DFT results

Calculations on an ordered monolayer of the carboxylic acid C9H18O2 (R-COOH → RCOO* + H*, R = octyl, H* on a surface anion) on β-Ga$_{2}$O$_{3}$, clean (010) surface with rev-vdW-DF2 (remark: not checked against measurements; the uncoated surface has a lower, rebuilt form; a small difference, which magnifies errors) yield a ΔE$_{rxn}$ per additional molecule for a coverage change from 1.46 to 2.91 nm⁻² (exothermic if negative) of -2.3 eV and a ΔE$_{rxn}$ per additional molecule for a coverage change from 2.91 to 4.37 nm⁻² (exothermic if negative) of -2.6 eV. With r2SCAN+rVV10 on rev-vdW-DF2 geometries, we obtain for an ordered monolayer of the carboxylic acid C12H24O3 (R-COOH → RCOO* + ½ H2, R = 11-hydroxyundecyl) on clean (100) facet of TiN (remark: not checked against measurements; a small difference, which magnifies errors) a ΔE$_{rxn}$ per additional molecule for a coverage change from 3.20 to 3.74 nm⁻² (exothermic if negative) of -3.7 eV and a ΔE$_{rxn}$ per additional molecule for a coverage change from 3.74 to 4.48 nm⁻² (exothermic if negative) of -3.5 eV. With optB88-vdW on rev-vdW-DF2 geometries, we obtain for an ordered monolayer of the carboxylic acid C5H10O2 (R-COOH → RCOO* + ½ H2, R = butyl) on clean (110) facet of RuAl (remark: not checked against measurements; r2SCAN+rVV10's magnetism here may be an artefact; a small difference, which magnifies errors) a ΔE$_{rxn}$ per additional molecule for a coverage change from 3.19 to 3.99 nm⁻² (exothermic if negative) of -1.3 eV and a ΔE$_{rxn}$ per additional molecule for a coverage change from 3.99 to 5.32 nm⁻² (exothermic if negative) of -2.0 eV. With rev-vdW-DF2, we obtain for an ordered monolayer of the alcohol C10H5F17O (R-OH → RO* + H*, R = 1H,1H,2H,2H-perfluorodecyl, H* on a surface anion) on (001) face of bare monoclinic ZrO$_{2}$ (remark: not checked against measurements; the surface may rebuild to a lower form; a small difference, which magnifies errors; at one density or more, the reference surface relaxed to a lower form) a ΔE$_{rxn}$ per additional molecule for a coverage change from 1.86 to 2.48 nm⁻² (exothermic if negative) of -2.5 eV. With BEEF-vdW on rev-vdW-DF2 geometries, we obtain for an ordered monolayer of the phosphonic acid C4H11O3P (R-PO(OH)2 → RPO3H* + ½ H2, R = butyl) on bare (0001)-oriented rhenium surface (remark: not checked against measurements; a small difference, which magnifies errors) a ΔE$_{rxn}$ per additional molecule for a coverage change from 3.81 to 4.36 nm⁻² (exothermic if negative) of -1.5 eV and a ΔE$_{rxn}$ per additional molecule for a coverage change from 4.36 to 5.08 nm⁻² (exothermic if negative) of -1.6 eV. With BEEF-vdW on rev-vdW-DF2 geometries, we obtain for an ordered monolayer of the carboxylic acid C12H24O3 (R-COOH → RCOO* + ½ H2, R = 11-hydroxyundecyl) on bare Ni(111) (remark: not checked against measurements; a small difference, which magnifies errors) a ΔE$_{rxn}$ per additional molecule for a coverage change from 3.85 to 4.81 nm⁻² (exothermic if negative) of -0.8 eV and a ΔE$_{rxn}$ per additional molecule for a coverage change from 4.81 to 5.50 nm⁻² (exothermic if negative) of -0.2 eV. With BEEF-vdW on rev-vdW-DF2 geometries, we obtain for an ordered monolayer of the phosphonic acid C6H2F5O3P (R-PO(OH)2 → RPO3H* + ½ H2, R = pentafluorophenyl) on bare (111)-oriented iridium surface (remark: not checked against measurements; a thicker slab probably binds a little more strongly; a small difference, which magnifies errors) a ΔE$_{rxn}$ per additional molecule for a coverage change from 2.62 to 3.14 nm⁻² (exothermic if negative) of -1.2 eV and a ΔE$_{rxn}$ per additional molecule for a coverage change from 3.14 to 3.93 nm⁻² (exothermic if negative) of -1.8 eV. Calculations on an ordered monolayer of the phosphonic acid C4H11O3P (R-PO(OH)2 → RPO3H* + H*, R = butyl, H* on a surface anion) on bare rutile TiO2(110) with BEEF-vdW on rev-vdW-DF2 geometries (remark: not checked against measurements; sensitive to the slab's thickness; a small difference, which magnifies errors; at one density or more, protons moved, so the layer isn't quite the equation's product) yield a ΔE$_{rxn}$ per additional molecule for a coverage change from 2.61 to 3.49 nm⁻² (exothermic if negative) of -1.4 eV. With rev-vdW-DF2, we obtain for an ordered monolayer of the phosphonic acid C7H9O3P (R-PO(OH)2 → RPO3H* + H*, R = benzyl, H* on a surface anion) on clean (10$\bar{1}$0) facet of GaN (remark: not checked against measurements; a small difference, which magnifies errors; at one density or more, protons moved, so the layer isn't quite the equation's product) a ΔE$_{rxn}$ per additional molecule for a coverage change from 2.43 to 3.04 nm⁻² (exothermic if negative) of -4.9 eV and a ΔE$_{rxn}$ per additional molecule for a coverage change from 3.04 to 4.06 nm⁻² (exothermic if negative) of -1.7 eV. Calculations on an ordered monolayer of the thiol C6HF5S (R-SH → RS* + H*, R = pentafluorophenyl, H* on a surface anion) on clean wurtzite ZnO(10$\bar{1}$0) slab with rev-vdW-DF2 (remark: not checked against measurements; a small difference, which magnifies errors) yield a ΔE$_{rxn}$ per additional molecule for a coverage change from 2.39 to 2.98 nm⁻² (exothermic if negative) of -2.3 eV and a ΔE$_{rxn}$ per additional molecule for a coverage change from 2.98 to 3.98 nm⁻² (exothermic if negative) of -1.8 eV. With r2SCAN+rVV10 on rev-vdW-DF2 geometries, we obtain for an ordered monolayer of the thiol C10H5F17S (R-SH → RS* + ½ H2, R = 1H,1H,2H,2H-perfluorodecyl) on Ta-terminated (0001) face of θ-TaN (remark: not checked against measurements; the uncoated surface has a lower, rebuilt form; a small difference, which magnifies errors) a ΔE$_{rxn}$ per additional molecule for a coverage change from 2.69 to 3.36 nm⁻² (exothermic if negative) of -3.7 eV and a ΔE$_{rxn}$ per additional molecule for a coverage change from 3.36 to 3.84 nm⁻² (exothermic if negative) of -4.5 eV. With optB88-vdW on rev-vdW-DF2 geometries, we obtain for an ordered monolayer of the phosphonic acid C18H39O3P (R-PO(OH)2 → RPO3* + H2, R = octadecyl) on bare Au(111) (remark: not checked against measurements; without the herringbone reconstruction; a small difference, which magnifies errors) a ΔE$_{rxn}$ per additional molecule for a coverage change from 3.43 to 3.92 nm⁻² (exothermic if negative) of -1.1 eV and a ΔE$_{rxn}$ per additional molecule for a coverage change from 3.92 to 4.58 nm⁻² (exothermic if negative) of -1.2 eV.